amorphous multicomponent oxide with In, Ga and Zn cations in a mole ratio of 3:2:1, O atom (bonded to 3 In; 3.34 Å from the defect) at interstitial H (charge +1; as a hydroxyl; nearest metals Ga at 2.5 Å, In at 2.7 Å, Zn at 2.8 Å, Ga at 3.1 Å and In at 3.1 Å)
functional: LAK on r²SCAN geometries
remark: such values missed their lab check; a learned potential made the glass; includes a lasting rearrangement of the glass
nuclear quadrupole coupling constant C_Q of ¹⁷O: 3.33 MHz

amorphous In-Zn oxide (In:Zn = 5:1), O atom (bonded to 4 In; to 3 In without the defect; 2.86 Å from the defect) at interstitial H (charge -1; as H on metal; nearest metals In at 1.8 Å, In at 2.3 Å, In at 2.4 Å, In at 3.6 Å and In at 3.7 Å)
functional: DFT (r2SCAN)
remark: such values missed their lab check; a learned potential made the glass; usually not the lowest form at this charge; includes a lasting rearrangement of the glass
nuclear quadrupole coupling constant C_Q of ¹⁷O: 2.48 MHz
asymmetry parameter of the nuclear quadrupole interaction: 0.67

amorphous InGaZnO4 (cooled at 3 K/ps), O atom (bonded to 2 In and 1 Ga; to 3 In and 1 Ga without the defect; 2.63 Å from the defect) at an O vacancy (charge +2; the missing O was bonded to 2 In, 1 Ga and 1 Zn; nearest metals Zn at 2.3 Å, Ga at 2.3 Å, In at 2.4 Å, In at 2.4 Å and Zn at 3.7 Å)
functional: LAK on r²SCAN geometries
remark: such values missed their lab check; a learned potential made the glass
nuclear quadrupole coupling constant C_Q of ¹⁷O: 3.31 MHz

a-GaZnO (Ga:Zn = 1:1), O atom (bonded to 1 Ga and 3 Zn; 3.19 Å from the defect) at an O vacancy (charge +2; the missing O was bonded to 2 Ga and 1 Zn; nearest metals Ga at 2.0 Å, Ga at 2.4 Å, Zn at 2.7 Å, Ga at 3.5 Å and Ga at 3.7 Å)
functional: HSE06 on r²SCAN geometries
remark: such values missed their lab check; a learned potential made the glass
nuclear quadrupole coupling constant C_Q of ¹⁷O: 3.61 MHz

amorphous Ga-Zn oxide (Ga:Zn = 1:2), O atom (bonded to 1 Ga and 3 Zn; 2.74 Å from the defect) at an O vacancy with one H 3.8 Å away (charge -1; as H on metal; the missing O was bonded to 2 Ga and 1 Zn; the metals nearest to the vacant site are Zn at 1.7 Å, Ga at 1.8 Å, Zn at 2.1 Å, Zn at 2.4 Å and Zn at 2.8 Å)
functional: HSE06 on r²SCAN geometries
remark: such values missed their lab check; a learned potential made the glass; metals trap two of the electrons, and in HSE06 such forms are almost never as stable as charge +1; the sign means little, as η is near 1
nuclear quadrupole coupling constant C_Q of ¹⁷O: 1.04 MHz

amorphous multicomponent oxide with In, Ga and Zn cations in a mole ratio of 1:1:2, O atom (bonded to 2 In and 1 Zn at 1.93 to 2.07 Å), defect-free, melt-quenched sample 7
functional: r²SCAN with semicore states
remark: such values missed their lab check; a learned potential made the glass
nuclear quadrupole coupling constant C_Q of ¹⁷O: 3.67 MHz

amorphous Ga2O3, O atom (bonded to 3 Ga; to 2 Ga without the defect; 2.08 Å from the defect) at interstitial H (charge -1; as H on metal; nearest metals Ga at 1.5 Å, Ga at 2.5 Å, Ga at 2.8 Å, Ga at 3.2 Å and Ga at 3.4 Å)
functional: DFT (r2SCAN)
remark: such values missed their lab check; a learned potential made the glass; usually not the lowest form at this charge
nuclear quadrupole coupling constant C_Q of ¹⁷O: 5.84 MHz
asymmetry parameter of the nuclear quadrupole interaction: 0.75

amorphous multicomponent oxide with In, Ga and Zn cations in a mole ratio of 2:3:1, O atom (bonded to 2 In and 1 Ga; to 2 In and 2 Ga without the defect; 2.02 Å from the defect) at an O vacancy (charge 0; the missing O was bonded to 1 In, 1 Ga and 2 Zn; nearest metals Ga at 1.3 Å, Zn at 1.8 Å, Zn at 1.9 Å, In at 2.4 Å and In at 3.3 Å)
functional: DFT (r2SCAN)
remark: such values missed their lab check; a learned potential made the glass
nuclear quadrupole coupling constant C_Q of ¹⁷O: 4.26 MHz
asymmetry parameter of the nuclear quadrupole interaction: 0.61